With DFT-HSE06, we obtain for a (11-20) thin film of AuBa3 (approximately 14 Å thick, with Cu on the outermost Au sites) an electron work function of 2.37 eV.
With DFT-PBEsol, we obtain for a nanosheet of HfS6TaZr an electron work function of 5.25 eV.
Calculations on Hf3N6TaTi2(010) [C2/m] (14.0 Å slab) with DFT-PBEsol yield an electron work function of 3.30 eV.
Calculations on Al2MoTi(010) [Imm2] (8.4 Å slab) with DFT-PBEsol yield an electron work function of 4.41 eV.
With DFT-r2SCAN, we obtain for a (10-10) thin film of AuV6 (~10 Å slab cut parallel to {541} of the cubic parent structure, with Mn occupying the outermost V sites) an electron work function of 4.54 eV.
With HSEsol+SOC, we obtain for the (100) surface of CuSn4 [P4/nbm] (6.3 Å film) (remark: doubtful) an electron work function of 4.21 eV.
With BEEF-vdW, we obtain for a (010) film of LiFePb2O6 (about 8 Å thick (on the ordered crystal's own axes), with Sn for the outermost Pb) an electron work function of 5.40 eV.
With DFT-PBEsol, we obtain for the (0001) surface of Mn [R-3m] (9.9 Å film) an electron work function of 5.11 eV. When Mn (I-43m) is measured, the work function is 3.83 eV (average of many determinations).
With DFT-PBEsol, we obtain for a (100) thin film of AlCaSiZn2 (film thickness ca. 12 Å, Miller indices {100} referred to the underlying tetragonal lattice) an electron work function of 3.97 eV.
Calculations on OZr2(001) [P4_2/mnm] (8.1 Å slab) with DFT (LDA) yield an electron work function of 3.57 eV.
With DFT-HSE06, we obtain for the (001) surface of La3IrPt [C2/m] (9.4 Å film) an electron work function of 2.58 eV.
With rVV10, we obtain for the (100) surface of HfTaNb [I4mm] (8.4 Å film) an electron work function of 3.76 eV.
Calculations on IrO4Ru(110) [I4_1md] (6.7 Å slab) with r2SCAN+rVV10 yield an electron work function of 5.89 eV.
Calculations on Ca3Ga3Ge2Rh(10-10) [P-62m] (17.8 Å slab) with r2SCAN+rVV10 yield an electron work function of 3.03 eV.
With DFT-r2SCAN, we obtain for the (001) surface of V4Rh [C2/m] (13.1 Å film) an electron work function of 3.89 eV.
Calculations on Ca4CuIr(001) [C2/c] (8.0 Å slab) with optB88-vdW yield an electron work function of 2.54 eV.
With BLYP, we obtain for La6RhSn2(10-10) [P-62m] (7.3 Å slab) an electron work function of 1.56 eV.
Calculations on a (110) thin film of CuLaRuY (approximately 7 Å thick, with Ag on the outermost Cu sites) with DFT-r2SCAN yield an electron work function of 3.24 eV.
Calculations on strontium mononitride(001) [C2/m] (13.3 Å slab) with r2SCAN+D3(BJ) yield an electron work function of 1.69 eV.
Calculations on BiGeY(001) [Cmcm] (12.4 Å slab) with r2SCAN+rVV10+SOC yield an electron work function of 3.77 eV.
With DFT-r2SCAN, we obtain for Cu4Pd5(110) [I4/mmm] (22.7 Å slab) an electron work function of 4.97 eV.
With HSEsol, we obtain for the (0001) surface of Co4Ni3 [P63/m] (7.9 Å film) (remark: doubtful) an electron work function of 4.80 eV.
Calculations on a (11-20) thin film of Ni2PdPt (approximately 8 Å thick, with Co on the outermost Pd sites) with DFT-PBEsol yield an electron work function of 4.79 eV.
With DFT-r2SCAN, we obtain for a (0001) thin film of MoV4 (~9 Å slab cut parallel to {111} of the cubic parent structure, with Ta occupying the outermost V sites) an electron work function of 3.22 eV.